DFT results

According to rev-vdW-DF2//r²SCAN+rVV10, the reaction [C6H6N]* + ZrCl4 → Cl* + [C6H6N]ZrCl3 at a full inhibitor layer of aniline (bound by aniline + OH* → C6H6N* + H2O; 4.2 per nm²) on amorphous HfO2 with 6.7 OH per nm² (1.19 nm² cell) (remark: not checked against measurements; one patch of a glass that a learned potential made) has a ΔE‡ relative to the separated reactants of 0.79 eV, a reaction barrier from the adsorbed state of 1.27 eV, an energy of the adsorbed products relative to the separated reactants of -0.74 eV and a ΔE, separated reactants → separated products of 0.04 eV.